Computed values

Compound; Symmetry; Functional; Calculated bandgap energy [eV]
orthorhombic YRh2B2; No. 70; PBEsol+DMFT; 0.00
monoclinic TaMn2S6; No. 12; HSE12; 0.00